First-principles data

We ran TASK on r²SCAN geometries on copper-doped CdTe (F-43m) with a dopant concentration of 9.0×10²⁰ atoms/cm³ (6.25% of the cadmium replaced) (ordered neutral dopants, r2SCAN+rVV10 lattice parameters of the pristine host, spin-orbit coupling neglected) (remark: not checked against measurements) and found that its average energy of the majority-spin Cu d-derived valence-band level, referenced to the valence band maximum is -0.51 eV, its bottom of the majority-spin Cu d level in the valence band (above the valence band edge) is -0.75 eV, its maximum energy of the majority-spin Cu d level in the valence band, relative to the valence band maximum is -0.23 eV, its filling of the valence-band majority-spin Cu d level is 100 % and its share on Cu of the majority-spin Cu d level in the valence band is 33 %.